Crystal; Symmetry; System; Theory; Remark; ¹¹⁵In isotropic hyperfine constant [MHz]; ¹¹⁵In dipolar hyperfine coupling T (A∥ = A_iso + 2T) [MHz]
zinc-blende InP; F-43m; Se atom occupying a P lattice site paired with an In vacancy, charge -1, spin 1/2, about Cs symmetry, nucleus: In with 4 P at 2.54 to 2.57 Å, 2.55 Å from the atom with the most spin, mean of 2 alike; r2SCAN on HSE06 geometries; "the isotropic part lacks core polarization; in a test radical the isotropic part was over 25% off the all-electron value"; -89.1; -2.02
bixbyite In2O3; Ia-3; P atom occupying an O lattice site, charge +2, spin 1/2, about C1 symmetry, nucleus: In with 5 O at 2.09 to 2.22 Å and 1 P at 2.64 Å, 2.64 Å from the atom with the most spin; HSE06; "this charge is never the stable one; the isotropic part lacks core polarization"; 46.0; 14.5